PBEsol predicts that the (110) surface plane of TiMoCoAu intermetallic (P4mm) (9.0 Å thick layer) has a work function of 4.7 eV.
PET-OMAD-S (machine-learned potential) gives a neutral germanium vacancy defect (v_Ge) (site 4 of 4) in ordered Ge0.8Si0.2 (P-1) (Ge-rich limit, 30-atom supercell) a formation enthalpy of 2.3 eV.
PBE predicts that a neutral tellurium vacancy defect (v_Te) (next to 4 Bi, 1 In and 1 Sb) in a sheet of InBi2SbTe6 (20-atom host supercell, chemical potentials taken from the elemental phases) (remark: doubtful) has a formation enthalpy of 1.5 eV.
PBE predicts that a neutral iodine vacancy defect (v_I) in a sheet of PbFI (biaxial strain ε∥ = +1.5%, cell size 24 atoms, pure-element references) has a formation enthalpy of 2.6 eV.
PBE gives a neutral nickel-on-zirconium antisite defect (Ni_Zr) in C15b Ni5Zr (Zr-rich limit, 24-atom supercell) a formation enthalpy of 4.0 eV.
MACE-MPA-0+D3(BJ) (machine-learned potential) gives germanium on the aluminum site (Ge_Al) in AlBNP (P3m1) (1 of 9 replaced) a substitution energy E_sub of 0.8 eV.
MACE-MPA-0+D3(BJ) (machine-learned potential) predicts that the (101) surface plane of ordered Mg2Si0.5Ge0.5 (P4/mmm) (10.9 Å thick layer) has a γ_surf of 0.9 J m⁻².
PBE predicts that a (001) film of AuGa (about 13 Å thick, with Zn for the outermost Ga) has an electronic density of states near the Fermi level (within about 0.2 eV) of 0.316 states/eV per atom.